Formula & Symmetry & Case & Functional & Remark & Result & experiment \\
\hline
VSeTe & P3m1 & - & DFT-r2SCAN & - & net moment 0.40 μB per atom & - \\
C₂H₆Cl₂SO & P2₁ & pressure: 6 GPa & PET-MAD-S 1.6+D3(BJ) (machine-learned potential) & - & volume 9.8 Å³ per atom & - \\
W₄CoAl₃ & Cm & - & PBEsol+DMFT & - & largest lasting moment of a d shell in the paramagnet 0.681 μB; largest instantaneous moment of a d shell 1.552 μB; mass enhancement of the quasiparticles 1.411 & - \\
NaZrPO₅ & C2/c & - & DFT-r2SCAN & - & shortest distance from P to its first shell of neighbours 1.538 Å; longest distance from P to its first shell of neighbours 1.542 Å & - \\
wurtzite cadmium selenide & - & strained +4.5% in shear between [11-20] and [0001] & PBEsol+D3(BJ) & - & hole mass (harmonic mean over directions) 0.189 m_e; energy relative to the unstrained cell 1.704 meV/atom; shear stress 0.455 GPa & unstrained CdSe (P63mc): hole mass 0.6 m_e \\
Sc₃PBi₂ & P-3m1 & - & MS0 & doubtful: it includes the strain energy of another functional's geometry & energy of formation -1.01 eV per atom & - \\
Cu₂GeTe₃ (copper germanium telluride) & Imm2 & - & DFT (LDA) & - & density of states within about 0.2 eV of the Fermi level 0.179 states/eV per atom & - \\
Ra₂SH₂ & I4/mmm & - & DFT-PBEsol & - & refractive index at 193 nm 1.670; extinction coefficient at 193 nm 1.827; long-wavelength refractive index (mean over directions) 2.284; birefringence (extraordinary less ordinary index) 0.031 & - \\